First-principles data

β-Ga2O3 (C2/m) with V on 8.33% of the Ga sites (3.2×10²¹ cm⁻³), periodic array of neutral dopants, site beside 6 O, at the undoped r2SCAN lattice, no spin-orbit coupling; HSE06 on r2SCAN geometries (remark: not checked against measurements); calculated centroid of the second-lowest majority-spin impurity band in the band gap, measured from the valence band maximum 1.68 eV; calculated minimum energy of the second-lowest majority-spin defect band within the gap, measured from the valence-band edge 1.63 eV; calculated upper edge of the second-lowest majority-channel impurity band within the gap, above the valence-band edge 1.73 eV; electron occupancy of the next-to-lowest majority-spin impurity band in the gap 100 %; localisation on V of the next-to-lowest majority-spin impurity band in the gap 80 %; contribution of the neighbors of V to the second-lowest majority-spin impurity band in the gap 13 %
substitutionally Sb-doped MgZnO$_{2}$ (Pmc21, 12.5% of Mg sites, 2.6×10²¹ cm⁻³), ordered alloy, periodic neutral dopants, undoped r2SCAN lattice, site symmetry m, no SOC; TASK on r2SCAN geometries (remark: not checked against measurements; the host is distorted throughout the cell; another form is close in energy, and other methods may prefer it); calculated centroid of the second-lowest majority-spin impurity band in the band gap, measured from the valence band maximum 3.24 eV; calculated minimum energy of the second-lowest majority-spin defect band within the gap, measured from the valence-band edge 3.18 eV; calculated upper edge of the second-lowest majority-channel impurity band within the gap, above the valence-band edge 3.29 eV; electron occupancy of the next-to-lowest majority-spin impurity band in the gap 100 %; localisation on Sb of the next-to-lowest majority-spin impurity band in the gap 53 %; contribution of the neighbors of Sb to the second-lowest majority-spin impurity band in the gap 29 %
bulk SnO$_{2}$ (P42/mnm) in which V substitutes for 4.17 mol% of the Sn (dopant density 1.1×10²¹ cm⁻³), neutral dopants in a periodic supercell, undoped r2SCAN lattice parameters, without SOC; TASK on r2SCAN geometries (remark: not checked against measurements); calculated centroid of the second-lowest majority-spin impurity band in the band gap, measured from the valence band maximum 2.38 eV; calculated minimum energy of the second-lowest majority-spin defect band within the gap, measured from the valence-band edge 2.30 eV; calculated upper edge of the second-lowest majority-channel impurity band within the gap, above the valence-band edge 2.45 eV; electron occupancy of the next-to-lowest majority-spin impurity band in the gap 0.0 %; localisation on V of the next-to-lowest majority-spin impurity band in the gap 83 %; contribution of the neighbors of V to the second-lowest majority-spin impurity band in the gap 13 %
hexagonal AlN (P63mc) with Se substituting for 2.78% of the N atoms (1.3×10²¹ cm⁻³), dopants neutral and periodically arranged, cell fixed at undoped r2SCAN, Wyckoff site symmetry m, no SOC; HSE06 on r2SCAN geometries (remark: not checked against measurements); calculated centroid of the second-lowest majority-spin impurity band in the band gap, measured from the valence band maximum 4.07 eV; calculated minimum energy of the second-lowest majority-spin defect band within the gap, measured from the valence-band edge 3.92 eV; calculated upper edge of the second-lowest majority-channel impurity band within the gap, above the valence-band edge 4.13 eV; electron occupancy of the next-to-lowest majority-spin impurity band in the gap 100 %; localisation on Se of the next-to-lowest majority-spin impurity band in the gap 0.0 %; contribution of the neighbors of Se to the second-lowest majority-spin impurity band in the gap 22 %